DFT results

amorphous In-Ga oxide (In:Ga = 3:1), In atom (bonded to 6 O at 2.11 to 2.27 Å), defect-free, quenched sample 2 by r2SCAN with semicore states (remark: such values missed their lab check, which had only other elements; a learned potential made the glass) -> quadrupole coupling C_Q of ¹¹⁵In 232 MHz
amorphous InGaZnO4 (a-InGaZnO4), In atom (bonded to 6 O; 3.88 Å from the defect) at an O vacancy holding one H (charge +1; as H on metal; the missing O was bonded to 2 In and 1 Zn; nearest metals In at 2.0 Å, In at 2.2 Å, Zn at 2.6 Å, Ga at 3.4 Å and Ga at 3.6 Å) by HSE06 on r2SCAN geometries (remark: such values missed their lab check, which had only other elements; a learned potential made the glass; includes a lasting rearrangement of the glass) -> quadrupole coupling C_Q of ¹¹⁵In -233 MHz
amorphous indium gallium zinc oxide with an atomic ratio of In:Ga:Zn = 2:1:1, In atom (bonded to 6 O; to 5 O without the defect; 3.77 Å from the defect) at interstitial H (charge -1; as H on metal; nearest metals In at 1.8 Å, In at 1.9 Å, Ga at 2.8 Å, In at 3.4 Å and Ga at 3.5 Å) by HSE06 on r2SCAN geometries (remark: such values missed their lab check, which had only other elements; a learned potential made the glass; usually not the lowest form at this charge) -> quadrupole coupling C_Q of ¹¹⁵In 264 MHz
amorphous indium gallium zinc oxide with an atomic ratio of In:Ga:Zn = 1:4:1, In atom (bonded to 5 O at 2.02 to 2.24 Å), defect-free, quenched sample 1 by r²SCAN (remark: such values missed their lab check, which had only other elements; a learned potential made the glass) -> quadrupole coupling C_Q of ¹¹⁵In 144 MHz, field-gradient asymmetry η 0.81
a-In-Zn-O (cation ratio In:Zn = 1:1), In atom (bonded to 6 O at 2.12 to 2.30 Å), defect-free, quenched sample 4 by LAK on r2SCAN geometries (remark: such values missed their lab check, which had only other elements; a learned potential made the glass) -> quadrupole coupling C_Q of ¹¹⁵In -139 MHz
amorphous In-Ga-Zn oxide (In:Ga:Zn = 3:1:1), In atom (bonded to 6 O; to 7 O without the defect; 2.66 Å from the defect) at an O vacancy (charge +2; the missing O was bonded to 2 In, 1 Ga and 1 Zn; nearest metals Zn at 2.1 Å, In at 2.4 Å, Ga at 2.5 Å, In at 2.7 Å and Zn at 3.3 Å) by r²SCAN (remark: such values missed their lab check, which had only other elements; a learned potential made the glass; includes a lasting rearrangement of the glass) -> quadrupole coupling C_Q of ¹¹⁵In -376 MHz, field-gradient asymmetry η 0.39
amorphous In-Ga-Zn oxide (In:Ga:Zn = 3:1:2), In atom (bonded to 4 O and 1 H; to 5 O without the defect; 1.83 Å from the defect) at interstitial H (charge -1; as H on metal; nearest metals Ga at 1.8 Å, In at 1.8 Å, Zn at 2.9 Å, In at 3.0 Å and In at 3.3 Å) by r²SCAN (remark: such values missed their lab check, which had only other elements; a learned potential made the glass; usually not the lowest form at this charge) -> quadrupole coupling C_Q of ¹¹⁵In -264 MHz, field-gradient asymmetry η 0.34
a-In-Ga-O (cation ratio In:Ga = 1:1), In atom (bonded to 6 O; 3.14 Å from the defect) at interstitial H (charge -1; as a hydroxyl; nearest metals Ga at 2.5 Å, In at 2.7 Å, Ga at 2.8 Å, In at 3.1 Å and Ga at 3.3 Å) by LAK on r2SCAN geometries (remark: such values missed their lab check, which had only other elements; a learned potential made the glass; it may ionize in a larger cell; metals trap two of the electrons, and in HSE06 such forms are almost never as stable as charge +1; includes a lasting rearrangement of the glass) -> quadrupole coupling C_Q of ¹¹⁵In 242 MHz
amorphous In-Ga-Zn oxide (In:Ga:Zn = 10:1:1), In atom (bonded to 5 O at 2.06 to 2.29 Å), defect-free, quenched sample 1 by r2SCAN with semicore states (remark: such values missed their lab check, which had only other elements; a learned potential made the glass; the sign means little, as η is near 1) -> quadrupole coupling C_Q of ¹¹⁵In 201 MHz
amorphous indium gallium zinc oxide with an atomic ratio of In:Ga:Zn = 5:1:6, In atom (bonded to 6 O; 3.94 Å from the defect) at an O vacancy holding one H (charge +1; as H on metal; the missing O was bonded to 1 In, 1 Ga and 1 Zn; nearest metals Zn at 1.8 Å, Ga at 2.0 Å, In at 2.7 Å, Zn at 3.3 Å and Zn at 3.4 Å) by LAK on r2SCAN geometries (remark: such values missed their lab check, which had only other elements; a learned potential made the glass) -> quadrupole coupling C_Q of ¹¹⁵In -121 MHz
amorphous indium gallium zinc oxide with an atomic ratio of In:Ga:Zn = 2:2:1, In atom (bonded to 6 O at 2.10 to 2.50 Å), defect-free, quenched sample 3 by r²SCAN (remark: such values missed their lab check, which had only other elements; a learned potential made the glass) -> quadrupole coupling C_Q of ¹¹⁵In -255 MHz, field-gradient asymmetry η 0.35
amorphous indium gallium zinc oxide with an atomic ratio of In:Ga:Zn = 2:3:1, In atom (bonded to 6 O at 2.08 to 2.28 Å), defect-free, quenched sample 2 by HSE06 on r2SCAN geometries (remark: such values missed their lab check, which had only other elements; a learned potential made the glass) -> quadrupole coupling C_Q of ¹¹⁵In 198 MHz